Calculated properties

| Crystal | Symmetry | Case | Functional | Remark | Result |
|---|---|---|---|---|---|
| (110) surface of molybdenum, initially bare, with 7.2 fluorine atoms added per square nanometer | - | recoil ejection of MoF from the surface, MoF incl. shared ligands, outward surface-normal recoil of 9.206 eV (one trajectory), 10 Mo-Mo, 1 Mo-F, 2 F-Mo surface bonds, Mo 1.40 Å below the top atom, 0.84 nm² cell, 0 K | r2SCAN molecular dynamics | - | maximum retarding force on the recoiling MoF fragment 4.85 eV/Å; MoF height relative to its initial position at maximum force 0.81 Å; polar ejection angle θ of MoF at the moment of escape 42 °; E∥ of MoF as it clears the surface 0.17 eV; internal kinetic energy E_kin,int of MoF on clearing the surface 0.54 eV; Ek(slab) when the MoF gets clear of the surface 0.60 eV |
| epi-Si0.5Ge0.5 on (001) Si with no strain relaxation | - | Ge atom (bonded to 2 Si at 2.38 to 2.39 Å and 2 Ge at 2.42 to 2.44 Å; 3.8 Å from the defect's centre; 2.1 Å into the Si0.5Ge0.5 from the interface) at a Ge vacancy (charge 0; 4.9 Å into the Si0.5Ge0.5 from the interface) in a stack | PBEsol ΔSCF on HSE06 geometries | atoms' shifts narrowly missed their lab check; one small model of the interface | Ge 2p core-level shift relative to the mean binding energy inside defect-free Si0.5Ge0.5 -0.10 eV; Ge 2p binding energy shift due to initial-state effects, relative to the line averaged over the Si0.5Ge0.5 interior before the defect is introduced -0.05 eV; screening part of ΔBE(Ge 2p) vs. avg. BE inside defect-free Si0.5Ge0.5 -0.05 eV |
| β-Si3N4 | P63/m | Pd on Si's site, charge -1, spin 3/2, about Cs symmetry, nucleus: N with 2 Si at 1.68 Å and 1 Pd at 2.03 Å, 2.03 Å from the atom with the most spin | r2SCAN on HSE06 geometries | the ground state is unsure; in a test radical the isotropic part was over 25% off the all-electron value | ¹⁴N Fermi contact hyperfine constant 20.2 MHz; dipolar hyperfine coupling T of ¹⁴N (A∥ = A_iso + 2T) 2.62 MHz |
| tungstenite (WS2) | P63/mmc, hexagonal | hydrogen-molybdenum pair (H_i–Mo_W), 2H polytype, at the measured lattice, charge +1, Cs symmetry, local vibrational mode: the 4th highest of 5, mostly of atoms other than the defect's H, in a phonon gap | r2SCAN | its lab check passed, but had no case like this | harm. freq. 209 cm-1 |
| the reaction Pt(CH3)3(Cp)* → Pt(cyclo[CCHCHCHCH])(CH3)3* + H* on Pt(111) | - | - | harmonic transition-state theory on r2SCAN+rVV10//rev-vdW-DF2 | the same calculation in rev-vdW-DF2 missed its lab check on barriers; the barrier may be too low, as DFT didn't follow the whole path | log10 of the forward rate constant in s⁻¹ at 200 °C 7.3; log10 of the forward rate constant in s⁻¹ at 300 °C 8.3; log10 of the forward rate constant in s⁻¹ at 400 °C 9.0; reactive sticking coefficient at 300 °C (log10) 0.0 |
| electron-induced heterolytic cleavage SnF4(CO) → SnF3(CO)⁺ + F⁻ in the gas phase | - | - | CCSD(T)//ωB97X-D3(BJ) | not checked against measurements | 0 K thermochemical threshold energy 10.19 eV |
| the reaction CH4* → CH3* + H* on Al-terminated γ-TiAl(110) precovered with 10.2 CH3 per nm² | - | 1.37 nm² cell | rev-vdW-DF2 | the layer has a lower arrangement that the search missed; the surface itself rearranges; counts from the reactant's rearranged layer; may include a further rebuilding of the surface | C–H distance in the transition state, breaking bond 1.52 Å; magnitude of the TS imaginary frequency with the slab atoms held fixed 1466 cm-1; q_ads(TS), net Bader charge -0.69 e; ZPE(TS) − ZPE(reactant state) -0.10 eV |
| clean Cu(111) | - | surface Cu atom (bonded to 9 Cu, and to Cl and W of the adsorbate; 0.1 Å above the adsorbate-free surface's top heavy atom; one of 3 alike) beside the adsorbed product of the step WCl5 → WCl4* + Cl*, coverage 1.14 × 10¹⁴ cm⁻² | r2SCAN+rVV10 | may be in another magnetic state; the product may have lower forms | d_min(Cu–Cu) 2.47 Å; maximum bond distance r_max(Cu–Cu) 2.64 Å; bond length between surface Cu and adsorbate Cl 2.44 Å; bond length between surface Cu and adsorbate W 3.05 Å |
| clean Si(001)-2×1 | - | band of the wag of GeH2 bonded to two Ge (one mode per cell) at the reacting site after the step Ge2H6(g) → Ge2H5* + H* (at the two atoms of one dimer (bare Ge and bare Ge)), 2.4 nm² cell | rev-vdW-DF2 | the product may have lower forms | harm. freq. 546 cm-1 |
| boundary diffusion of interstitial F along the [001]-axis Σ5 (210) symmetric tilt grain boundary in CsCl-type NiAl | - | - | r2SCAN | not checked against measurements | diffusion barrier along [001] 0.13 eV; diffusion barrier along [1-20] 1.96 eV; lowest-direction migration energy relative to bulk -0.21 eV; migration barrier in the easiest direction minus the bulk's, plus the segregation energy -2.25 eV |
| B2(a) → 2 B(a), CoSi(100), Co/Si termination | - | - | rev-vdW-DF2 | this method missed its lab check; the surface itself rearranges; the saddle has no imaginary mode on a rigid slab; the top lies below the separated reactants or products | activation barrier relative to the adsorbed reactant 1.55 eV |
| diffusion of the interstitial H along the Σ3 (112)[1-10] symmetric tilt grain boundary in rock-salt TiN | - | - | r2SCAN | not checked against measurements | lowest-direction migration energy relative to bulk 1.05 eV |
| O vacancy with added 2 H near the interface of amorphous Al2O3 on ZnO(11-20) | - | d_int = 0.5 Å (in a-Al2O3, from interface #1) | TASK | one site in one model; one charge is only metastable; the glass itself may hold the carrier; the passivant doesn't stay bonded at the defect; the same calculation in HSE06 missed its lab check | trap energy ET − EV for the +4/+2 transition, with respect to the ZnO valence band 0.03 eV |
| hydroxylated anatase TiO2(001) surface (4.7 terminal OH/nm²) | - | C atom (bonded to H and 2 N; C-N 1.33 to 1.34 Å) of intact adsorbed 1,2,4-triazole, coverage 0.78 × 10¹⁴ cm⁻² | r2SCAN ΔSCF on r2SCAN+rVV10 geometries | the real surface's full reconstruction is left out | C 1s binding energy (referenced to the vacuum level of the adsorbate-free surface, calibrated to one measured line) 291.92 eV |
| TiSi2 | Cmcm, orthorhombic | phosphorus interstitial defect (P_i), P at its most stable position, relative to P2 gas | RPBE on rescaled r2SCAN geometries | not checked against measurements; the lowest interstitial has a host atom off its site, which may take a high barrier to reach; in the undisturbed crystal it would dissolve less, bind to vacancies more strongly and perhaps move faster | energy of solution ΔE_sol (ZPE not included) 3.55 eV; energy of dissolution (r2SCAN ZPVE included) 3.58 eV |
| Ge-I | - | sulfur-aluminum pair (S_Ge–Al_Ge), experimental lattice constants, 0 charge state, S = 1/2, approximate C_3v symmetry | PBEsol on HSE06 geometries | the cell is far too small for this state; sensitive to the k-mesh | spin population summed over all Al atoms 0.01 electrons; spin population summed over all Ge atoms 0.94 electrons; spin population summed over all S atoms 0.05 electrons |
| an intermediate of the gas-phase ligand exchange Ti(CH3)Br3 + Al(CH3)3 → Ti(CH3)2Br2 + Al(CH3)2Br | - | singlet, with both the old and the new bonds | ωB97X-D3(BJ) | - | Ti–Br distance (bond broken in the reaction) 2.70 Å; bond order (Mayer) of the Ti–Br bond broken on going from reactants to products 0.55; Al–C distance (bond broken in the reaction) 2.02 Å; bond order (Mayer) of the Al–C bond broken on going from reactants to products 0.74; distance between the Ti and C atoms that become bonded in the reaction 2.44 Å; Mayer bond order for the titanium–carbon bond established in the course of the reaction 0.49 |
| Ga_Sc in ScSi(010) (Sc termination, depth 2.6 Å) | - | lattice constants c < a < b | BEEF-vdW on rescaled rev-vdW-DF2 geometries | the same calculation in rev-vdW-DF2 missed its lab check on pure metals; run without spin, though it may be magnetic; reference state: run without spin, though it may be magnetic | ΔE_seg (this site minus the equivalent site at 4.8 Å depth) -0.05 eV |
| N replacing O, plus added H, near the interface of an amorphous SiO2 layer on amorphous InGaZnO4 | - | d_int = 6.5 Å (in a-InGaZnO4, from interface #1) | HSE06 | one site in one model; the passivant doesn't stay bonded at the defect; includes a wider rearrangement of the stack; an unsure charge correction; not checked against measurements | binding energy of H relative to a free H atom (positive if bound), charge state +2 before and after binding 3.04 eV |
| α-Al2O3 | - | gold at the aluminum position (Au_Al), charge +1, spin 1/2, about C1 symmetry, nucleus: Al with 6 O at 1.82 to 2.02 Å, 2.86 Å from the atom with the most spin | r2SCAN on HSE06 geometries | the isotropic part lacks core polarization | isotropic ²⁷Al HFCC -6.70 MHz; b(²⁷Al) = (A∥ − A_iso)/2 0.45 MHz |
| MoC | P-6m2, hexagonal | zinc diffusing interstitially | RPBE on r2SCAN geometries | not checked against measurements | in-plane migration barrier, (001) plane 1.83 eV; upper bound on the barrier to 3D long-range migration, Em 4.60 eV; formation energy of the highest transition state for Zn migration, referenced to bulk Zn 8.58 eV |
| ferroelectric orthorhombic HfO2 | - | yttrium at the hafnium position (Y_Hf), charge +1, spin 1, about C1 symmetry, nucleus: Hf with 7 O at 2.02 to 2.18 Å, 2.18 Å from the atom with the most spin | HSE06 | a lower, rearranged state exists; the defect's images may have set the spin's place; the electron may be partly the host's own; the isotropic part lacks core polarization | ¹⁷⁷Hf HFC principal value Aii (lowest in magnitude) -13.9 MHz; hafnium-177 hyperfine interaction tensor eigenvalue with the middle absolute value -14.6 MHz; principal component of A(¹⁷⁷Hf) with the largest absolute value -15.4 MHz |
| (10-10) LaCl3 | - | ligand transfer Cl* + Zn(C2H5)2 → C2H5* + ZnCl(C2H5), which hands C2H5 to a top La atom (originally bonded to 8 Cl), simulation cell with a 1.96 nm² cross-section parallel to the surface | ωB97M-V//r2SCAN+rVV10 | r2SCAN+rVV10 missed its lab check on barriers; a lower path may exist | ΔE‡ relative to the adsorbed state 1.51 eV; energy of the transition state relative to the isolated reactants 0.53 eV; backward barrier from the adsorbed product state 0.55 eV; max_(i<j) (Ej − Ei) along the reaction path, including desorption 2.01 eV |
| CuAu-type GaInAs2 | - | rhodium at the gallium position (Rh_Ga), μ_tot(q = +1) = 1 μB, μ_tot(q = 0) = 2 μB | DD-r2SCAN + one-dimensional multiphonon theory with HSE06 coupling | the spin is unsure; from an extrapolated curve; such values missed their lab check badly, and real capture can be far faster | σp (direct multiphonon, 300 K, q = 0) 9.7e-15 cm² |